- tetragonal ordered Ba$_{0.5}$Sr$_{0.5}$Te (P4/mmm, tetragonal), uniaxially strained by +1% along [001]: DFT (r2SCAN) lattice constant a 4.875 Å, c 6.970 Å, D$_{calc}$ 4.814 g/cc, mean nearest-neighbour (NN) spacing 3.447 Å, min. Sr–1NN distance 3.447 Å, maximum distance from Sr to its first-shell neighbors 3.485 Å
- AlPS2Se2 (C2): DFT (r2SCAN) (remark: without LO-TO splitting) highest Γ-point phonon frequency 532 cm-1
- HfZrB4 (Pmma), 2 + 2 superlattice: DFT (PBEsol) e-ph coupling constant 0.118, electron mean free path (EMFP) at room temperature 49.20 nm
- cubic CdSe (F$\bar{4}$3m, cubic), -2.4% uniaxial deformation along [111], cell otherwise fixed: WC calculated electronic band gap 0.40 eV; vs observed: unstrained CdSe (zincblende, F-43m): band gap 1.7 eV (300 K)
- NaBiTe2 (R3m): PET-MAD-S 1.6 (machine-learned potential) ΔE$_{f}$ -0.64 eV atom⁻¹
- tetragonal AlIn$_{2}$NSb$_{2}$ (I$\bar{4}$m2, tetragonal): HISS calculated electronic band gap 0.00 eV
- tetragonal AgPd$_{2}$W (P4/mmm, tetragonal), -0.75% (001) biaxial strain: DFT (r2SCAN) volume per atom 15.4 A^3/atom
- CsLaSSe (R3m): DFT (PBEsol) lowest zone-centre optic mode frequency (negative when imaginary) 54.24 cm-1, orientationally averaged electronic relative permittivity ε$_{r}$,∞ 5.236, κ$_{l}$,avg (300 K) 2.038 W/(m·K), 300 K lattice thermal conductivity (LTC) transverse to the c axis 2.349 W/(m·K), c-axis lattice thermal conductivity at room temperature 1.414 W/(m·K), direction-averaged lattice contribution to the thermal conductivity at room temperature with every element isotopically pure 2.046 W/(m·K)
- BaPtSe6 (P-1): DFT (PBEsol) conduction-band effective mass 0.40 m₀
- tetragonal Pd$_{2}$TaZn$_{4}$Zr$_{5}$ (I4/mmm, tetragonal): DFT (r2SCAN) volume per atom 18.0 A^3/atom
- orthorhombic TaW$_{5}$ (Cmmm, orthorhombic), uniaxially strained by -1.2% along [001]: SevenNet-l3i5 (machine-learned potential) (remark: without LO-TO splitting) highest Γ-point phonon frequency 195 cm-1
- delafossite YCuO2 (R-3m): hybrid DFT (HSE06) calculated E$_{g}$^dir 4.012 eV
- SnHg4Se2Te3 (Cm): AM05 mean density of states in a window of roughly ±0.2 eV centred on E$_{F}$ 0.186 states/eV per atom
- cubic AlRu$_{2}$Si (Fm$\bar{3}$m, cubic), uniaxially strained by -0.5% along [110]: DFT (PBEsol) lowest zone-centre optic mode frequency (negative when imaginary) 193.8 cm-1
- SrCo2Si2 (I4/mmm), on the lattice of SrCo2Ge2: hybrid DFT (HSE06) calculated electronic band gap 0.00 eV
- tetragonal ClInO$_{3}$Sr$_{2}$ (P4/nmm, tetragonal): DFT (r2SCAN) D$_{calc}$ 5.079 g/cc, mean nearest-neighbour (NN) spacing 2.334 Å, lattice constant a 4.130 Å, c 14.31 Å, average distance from the Sr site to the atoms in its nearest-neighbour shell 2.540 Å
- trigonal Al$_{2}$CuPt$_{3}$ (P3m1, trigonal), +3.6% biaxial (0001) strain at constant perpendicular cell length: DFT (PBEsol) mean density of states in a window of roughly ±0.2 eV centred on E$_{F}$ 0.517 states/eV per atom, elastic strain energy 40.31 meV/atom, average in-plane stress (tensile positive) 11.14 GPa
- rhombohedral Mo$_{3}$S$_{5}$Se (R3, rhombohedral): rVV10 conduction-band effective mass 1.22 m₀
- LaLu3N2Se2F2 (Cm), -0.5% biaxial strain in the (010) plane: DFT (PBEsol) (remark: without LO-TO splitting) highest Γ-point phonon frequency 591 cm-1
- HfPt4Se9Te (P3m1), +0.8% biaxial strain in the (0001) plane: r2SCAN+D3(BJ) lattice strain perpendicular to the (0001) planes -1.373 %
- CaAl4 (I4/mmm): DFT (r2SCAN) volume per atom 21.0 A^3/atom
- monoclinic PbRh$_{10}$Sn (C2/m, monoclinic), uniaxially strained by -1% along [100]: hybrid DFT (HSE06) mean density of states in a window of roughly ±0.4 eV centred on E$_{F}$ 0.774 states/eV per atom, elastic strain energy 0.902 meV/atom, uniaxial stress (tension positive) -1.964 GPa
- YLuH4 (P4/mmm), 1 + 1 superlattice: DFT (PBEsol) ρ$_{ab}$ (phonon-limited, 300 K) 12.67 μΩ·cm, phonon-limited electrical resistivity ρ$_{c}$ at room temperature 12.74 μΩ·cm, e-ph coupling constant 0.252, electron mean free path (EMFP) at room temperature 11.65 nm
- hexagonal H (P6$_{3}$/mmc, hexagonal), 1 GPa: HSE06+BSE binding energy of the first direct exciton 2.404 eV, lowest bright exciton energy 7.173 eV, refractive index at 589 nm including excitonic effects 1.482; vs observed: H2 (solid, P63/mmc) at ambient pressure: refractive index 1.13 (at 514 nm, 4.4 K, parahydrogen)